Calculated properties

hexagonal Ta2V3Si (space group P63/mmc, #194) by DFT (r2SCAN) => root-mean-square Fermi velocity 2.76 10⁵ m/s, plasma frequency along a 3.12 eV, plasma frequency along b 3.12 eV, plasma frequency along c 4.02 eV